Simulation summary

Calculations on a surface O atom (bonded to 2 Al, and to Si of the adsorbate; accepting an H bond from O; 0.2 Å above the adsorbate-free surface's top heavy atom) beside the adsorbed product of the step O-H* + Si(nPr)Cl3 → O-Si(nPr)Cl2* + HCl on hydroxylated α-Al2O3(0001), with 15.3 bridging OH per nm² (coverage 0.73 per nm²) with r2SCAN+rVV10 (remark: the product may have lower forms) yield an O-Al bond length (min) of 1.86 angstrom, a maximum O–Al bond length of 2.15 angstrom, a substrate–adsorbate bond distance d(O–Si) of 1.61 angstrom and an acceptor···H separation in the H bond accepted from O–H of 2.28 angstrom.
Calculations on diffusion of interstitial potassium in β-Ga2O3 (#12) (path: the lowest for long-range travel along one line, charge +1) with PBEsol (remark: not checked against measurements) yield a migration energy of 0.29 eV.
Calculations on InNi2Lu2 (#65) (relaxed using the r2SCAN functional, c the shortest axis and b the longest) with PBEsol + Boltzmann transport with a constant relaxation time (remark: the same calculation in r2SCAN missed its lab check on Hall coefficients for a constant mean free path; a component's sign depends on the scattering that is assumed; so anisotropic that a polycrystal's value can lie far from the mean) yield an ordinary RH at 295 K (H ∥ a, low-field limit, negative if electron-like) of -3.40 ×10⁻¹⁰ m³/C, an ordinary Hall coefficient for B ∥ b and ωcτ ≪ 1 at 295 K (RH < 0 for electrons) of -0.019 ×10⁻¹⁰ m³/C, a normal Hall coefficient at 295 K in a weak magnetic field parallel to c (negative for n-type conduction) of -1.95 ×10⁻¹⁰ m³/C and a low-field ordinary Hall constant at 295 K, averaged over field directions (positive if hole-like) of -1.79 ×10⁻¹⁰ m³/C.
With r2SCAN with HSE06 band edges, we obtain for carbon in an interstitial position in α-quartz SiO2 (#154) (remark: a lower state may be missing) a zero-phonon line energy E_ZPL for capture of an electron by the defect with charge +2 of 4.89 eV, a relaxation energy E_rel (electron capture, initial charge +2) of 2.14 eV, an average phonon energy for electron capture in charge state +2 of 126 meV, a classical energy barrier to non-radiative electron capture by the defect in charge state +2 of 0.89 eV and an emission linewidth at 300 K for electron capture by the +2 charge state of 1.23 eV.
Calculations on hydroxylated monoclinic ZrO2(-111), with 4.5 bridging OH per nm², after replacing 3.0 OH per nm² by F (1.33 nm² cell) with RPBE//r2SCAN+rVV10 yield a surface-modification-induced change in vacuum level relative to the electrostatic potential at the slab center of 0.40 eV.
With LAK on r2SCAN geometries, we obtain for heavily doped SiGe (F-43m) with 0.926% substitution of Ge by B ([B] = 2.2×10²⁰ cm⁻³) (long-range-ordered alloy, regularly spaced neutral dopants, constrained to the pristine r2SCAN cell, no SO coupling) (remark: the same calculation in HSE06 missed its lab check) a m*_opt (holes) of 0.307 m_0 and an unscreened plasma energy ħω_p of 0.988 eV.
Calculations on an O atom (bonded to 3 Ga; to 4 Ga without the defect; 3.97 Å from the defect) at interstitial H (charge +1; as a hydroxyl; nearest metals Ga at 2.3 Å, Ga at 2.4 Å, Zn at 2.4 Å, Ga at 2.7 Å and Ga at 2.8 Å) in amorphous Ga-Zn-O with Ga:Zn = 5:1 with HSE06 on r2SCAN geometries (remark: such values missed their lab check; a learned potential made the glass) yield a ¹⁷O quadrupole coupling C_Q (eQV_zz/h) of 3.04 MHz.
With RPBE, we obtain for Mo6 cluster on Ti(0001) (no reaction with the surface) (remark: the same calculation in r2SCAN+rVV10 missed its lab check; rests on an intact structure that is metastable against reacting with the surface; the slab's magnetism may be an artefact) an energy of the heaped or upright form less the flat-lying form of 0.49 eV.